{"formula": "tetragonal intermetallic La2PtAu3Al4", "sg": "P-4m2", "case": "neutral missing La atom (V(La)), 30-atom cell, from the pure elements", "xc": "hybrid DFT (HSE06)", "remark": "doubtful: it includes the strain energy of another functional's geometry", "energy of formation [eV]": 4.34}
{"formula": "orthorhombic intermetallic SrMg5Zn2", "sg": "Immm", "case": "neutral missing Mg atom (V(Mg)) (9-fold site), 24-atom cell, from the pure elements", "xc": "PET-MAD-S 1.6 (machine-learned potential)", "energy of formation [eV]": 1.13}
{"formula": "rhombohedral intermetallic Mo3IrPtAl3", "sg": "R3", "case": "neutral antisite Ir on the Al sublattice (Ir(Al)), 32-atom cell, from the pure elements", "xc": "hybrid DFT (HSE06)", "remark": "doubtful: it includes the strain energy of another functional's geometry", "energy of formation [eV]": 0.15}
{"formula": "tetragonal intermetallic SrTiPt2Al", "sg": "I-4m2", "case": "neutral antisite Al on the Ti sublattice (Al(Ti)), 25-atom cell, from the pure elements", "xc": "hybrid DFT (HSE06)", "remark": "doubtful: it includes the strain energy of another functional's geometry", "energy of formation [eV]": -0.76}
{"formula": "trigonal BaPdSbO6", "sg": "P312", "case": "neutral Pd self-interstitial (Pd(i)), 27-atom cell, from the pure elements", "xc": "DFT (r2SCAN)", "energy of formation [eV]": -2.60}
{"formula": "triclinic intermetallic Au10Zn2Bi", "sg": "P-1", "case": "neutral C interstitial (C(i)), 26-atom cell, from the pure elements", "xc": "DFT (r2SCAN)", "energy of formation [eV]": 3.37}
{"formula": "rhombohedral CdZn3SnO6 (cadmium zinc tin oxide)", "sg": "R3m", "case": "neutral missing O atom (V(O)) (next to 4 Zn), 33-atom cell, from the pure elements", "xc": "DFT (r2SCAN)", "energy of formation [eV]": 2.87}
{"formula": "half-Heusler HfRhAs", "sg": "F-43m", "case": "neutral Rh self-interstitial (Rh(i)), 24-atom cell, from the pure elements", "xc": "r2SCAN+rVV10", "remark": "doubtful: it includes the strain energy of another functional's geometry", "energy of formation [eV]": 1.96}
{"formula": "Zr2AgAl", "sg": "P4/mmm", "case": "neutral Zr-on-Ag antisite, 32-atom cell, from the pure elements", "xc": "hybrid DFT (HSE06)", "remark": "doubtful: it includes the strain energy of another functional's geometry", "energy of formation [eV]": 0.91}
{"formula": "hexagonal MnMoP2 (manganese molybdenum phosphide)", "sg": "P6_3/mmc", "case": "neutral missing Mo atom (V(Mo)), 32-atom cell, from the pure elements", "xc": "hybrid DFT (HSE06)", "remark": "doubtful: it includes the strain energy of another functional's geometry", "energy of formation [eV]": 3.95}
{"formula": "tetragonal LaRh2P2 (lanthanum rhodium phosphide)", "sg": "P4/nmm", "case": "neutral missing Rh atom (V(Rh)) (5-fold site), 40-atom cell, from the pure elements", "xc": "AM05", "remark": "doubtful: it includes the strain energy of another functional's geometry", "energy of formation [eV]": 2.41}
{"formula": "tetragonal ScGa3Al2N6 (scandium gallium aluminum nitride)", "sg": "P-4m2", "case": "neutral missing Ga atom (V(Ga)) (site 1 of 2), 48-atom cell, from the pure elements", "xc": "DFT (PBEsol)", "remark": "doubtful: the cell, or its vacuum, may be too small for this result", "energy of formation [eV]": 6.51}
{"formula": "trigonal NaAcFeH6 (sodium actinium iron hydride)", "sg": "P3m1", "case": "neutral missing H atom (V(H)) (site 1 of 2), 27-atom cell, from the pure elements", "xc": "SevenNet-0 (machine-learned potential)", "energy of formation [eV]": 0.89}
{"formula": "tetragonal Mg2Zn3Te5 (magnesium zinc telluride)", "sg": "I-4m2", "case": "neutral missing Zn atom (V(Zn)) (site 1 of 2), 30-atom cell, from the pure elements", "xc": "DFT (PBEsol)", "energy of formation [eV]": 2.63}
{"formula": "YAu8Al4", "sg": "C2/m", "case": "neutral H interstitial, 26-atom cell, from the pure elements", "xc": "hybrid DFT (HSE06)", "remark": "doubtful: it includes the strain energy of another functional's geometry", "energy of formation [eV]": 0.81}
{"formula": "tetragonal In2PBi", "sg": "I-42d", "case": "neutral missing P atom (V(P)), 32-atom cell, from the pure elements", "xc": "BEEF-vdW", "remark": "doubtful: it includes the strain energy of another functional's geometry", "energy of formation [eV]": 1.26}